(100) α-strontium germanate surface
functional: r2SCAN
surface energy: 0.79 J m⁻²

monoclinic bismuth niobate (BiNbO4) (P2/c), (100) surface plane
functional: r2SCAN
surface energy: 0.57 J m⁻²

(01-13) trigonal ScNb2N2H surface (P-3m1)
functional: r2SCAN
surface energy: 2.35 J m⁻²

(0001) trigonal MnFe6Ge2 surface (P-3m1)
functional: r2SCAN
surface energy: 2.09 J m⁻²

CsLiWO4 (I-4), (100) surface
functional: r2SCAN
surface energy: 0.32 J m⁻²

Ta8MoGa2Ge (Cccm), (191) surface
functional: r2SCAN
surface energy: 2.13 J m⁻²

(100) monoclinic Li3MgGeP3 surface (Cc)
functional: r2SCAN
remark: may be polar
surface energy: 0.72 J m⁻²

(111) cubic Zr6PbTe surface (Pm-3)
functional: r2SCAN+rVV10
surface energy: 1.42 J m⁻²

triclinic (C2H6)(CH4)(HCl)2(PBrF2) (P1), (011) surface plane
functional: r2SCAN+rVV10
remark: perhaps lowered by a distortion
surface energy: 0.08 J m⁻²

(21-30) trigonal TiMo2 surface (P-3m1)
functional: r2SCAN+rVV10
surface energy: 3.11 J m⁻²

(110) tetragonal Sc3C4 surface (P4/mnc)
functional: r2SCAN
surface energy: 1.77 J m⁻²

CsPrCoS3 (Cmcm), (010) surface
functional: r2SCAN+rVV10
surface energy: 0.38 J m⁻²

(100) orthorhombic ZnGaSnAs3 surface (C222_1)
functional: r2SCAN
surface energy: 0.78 J m⁻²

(0001) hexagonal LiZrSe2 surface (P6_3/mmc)
functional: r2SCAN
surface energy: 0.54 J m⁻²

(111) cubic Zr3PtAl2N surface (Fd-3m)
functional: PBEsol
surface energy: 2.07 J m⁻²

Cs2ZrTe3 (P21/c), (110) surface
functional: r2SCAN
surface energy: 0.18 J m⁻²